Within r2SCAN+rVV10, one Li atom on a perfect, vacancy-free 1T-SnS2 ML sheet (freestanding) (transition state for permeation through the layer) is found to have a perpendicular distance from the mid-plane of the sheet of 0.23 Å, a Bader charge of Li of 0.86 e, a minimum Li–S distance of 2.17 Å, a minimum Li–Sn distance of 2.40 Å and an E_def of the sheet of 2.44 eV.
Within one-shot HSE06 on r2SCAN+rVV10 orbitals and geometries, a vacuum-separated HfO2 (101) slab containing 8 cation planes and constructed from the non-centrosymmetric orthorhombic structure (space group Pca2_1) (spontaneous polarization along c, positive termination takes up 1 NH2⁻ and negative termination 1 H⁺, both per 36 Å²) (remark: not checked against measurements; sensitive to the arrangement of H; the k-mesh can miss a band edge) is found to have an ionization potential of the positively poled surface of 6.95 eV, an IE of the P⁻ face of 6.59 eV, a P+ surface electron affinity of 1.74 eV, an electron affinity χ of the negatively poled surface of 1.38 eV and a computed E_gap (counting any surface states) of 5.21 eV.